First-principles data

crystal & system & functional & remark & result \\
\hline
isolated slab with 6 metal-atom layers built from bulk P21/c Hf0.5Zr0.5O2 in the (001) orientation & Hf and Zr in alternate planes, with 4 H2O taken up on each face per 27 Å² cell & HSE06 on r2SCAN+rVV10 geometries & this method missed its lab check; some molecules are loosely bound and turn easily; sensitive to the arrangement of H; the k-mesh can miss a band edge & ionization energy from the bulk VBM at the surface with the higher vacuum level 7.50 eV; ionisation energy I from bulk Ev at the face with lower E_vac 6.04 eV \\
free-standing (112) slab of tetragonal (P42/nmc) HfO2 with 5 cation layers & indexed on a 3.6 × 3.6 × 5.2 Å cell, bare, held to its symmetry & r2SCAN+rVV10 & not checked against measurements; keeps its phase only while its symmetry is held; the k-mesh can miss a band edge & ionisation energy I (mean of top and bottom faces) 5.48 eV; electron affinity referenced to the mean vacuum level of the two surfaces 1.60 eV; calculated Eg (counting any surface states) 3.88 eV \\
isolated slab with 5 metal-atom layers built from bulk P21/c ZrO2 in the (-111) orientation & at +1.5% biaxial strain, bare & one-shot HSE06 on r2SCAN+rVV10 orbitals and geometries & this method missed its lab check; the k-mesh can miss a band edge & mean bulk-based ionization potential (IP) of the top and bottom surfaces 7.78 eV \\